DFT results

[DD-r²SCANH with spin-orbit coupling] cubic ZnSe: smallest vertical gap relative to the band gap Eg, both from DD-r2SCANH = 0.00 eV
[DD-r²SCANH with spin-orbit coupling] AgCdAlTe3 (Cm): smallest vertical gap relative to the band gap Eg, both from DD-r2SCANH = 0.00 eV
[DD-r²SCANH with spin-orbit coupling] ZnAlSbTe (R3m): smallest vertical gap relative to the band gap Eg, both from DD-r2SCANH = 0.00 eV
[DD-r²SCANH with spin-orbit coupling] orthorhombic perovskite CaHfO3: smallest vertical gap relative to the band gap Eg, both from DD-r2SCANH = 0.00 eV
[DD-r²SCANH with spin-orbit coupling] Ba3Ta2O8 (R-3m): smallest vertical gap relative to the band gap Eg, both from DD-r2SCANH = 0.04 eV
[DD-r²SCANH with spin-orbit coupling] CuBC4N4 (P-43m): smallest vertical gap relative to the band gap Eg, both from DD-r2SCANH = 0.14 eV
[DD-r²SCANH with spin-orbit coupling] alpha-NaFeO2-type SrHfN2: smallest vertical gap relative to the band gap Eg, both from DD-r2SCANH = 0.62 eV
[DD-r²SCANH with spin-orbit coupling] alpha-RbN3: smallest vertical gap relative to the band gap Eg, both from DD-r2SCANH = 0.00 eV
[DD-r²SCANH with spin-orbit coupling] luzonite Ga3AlAs4 (P-43m): smallest vertical gap relative to the band gap Eg, both from DD-r2SCANH = 0.00 eV
[DD-r²SCANH with spin-orbit coupling] Ge3AsP2 (C2/m): smallest vertical gap relative to the band gap Eg, both from DD-r2SCANH = 0.15 eV